formula, symmetry, theory, result
orthorhombic WPd3, #59, r²SCAN, "ħω_p (intraband, unscreened) 4.35 eV; lowest of the three principal unscreened plasma energies 2.72 eV; lowest plasmon energy 9.28 eV; solar absorptance of an opaque sample 38 %; VLT (10 nm film) 12 %; width of the energy range where the principal components of Re ε differ in sign 0.03 eV"
orthorhombic Y6Ir2Ge, #71, r²SCAN, "ħω_p (intraband, unscreened) 1.82 eV; lowest of the three principal unscreened plasma energies 1.66 eV; lowest plasmon energy 13.46 eV; solar absorptance of an opaque sample 46 %; VLT (10 nm film) 25 %; width of the energy range where the principal components of Re ε differ in sign 0.00 eV"
trigonal BiNiTe, #156, r2SCAN+rVV10, "ħω_p (intraband, unscreened) 5.41 eV; lowest of the three principal unscreened plasma energies 4.05 eV; lowest plasmon energy 17.08 eV; plasmonic figure of merit −ε′/ε″ at 633 nm 0.04; solar absorptance of an opaque sample 38 %; VLT (10 nm film) 18 %"
orthorhombic Cu2Se3, #43, r²SCAN, "ħω_p (intraband, unscreened) 2.71 eV; lowest of the three principal unscreened plasma energies 1.59 eV; solar absorptance of an opaque sample 57 %; VLT (10 nm film) 35 %; average imaginary part of the interband relative permittivity (800–2500 nm) 14"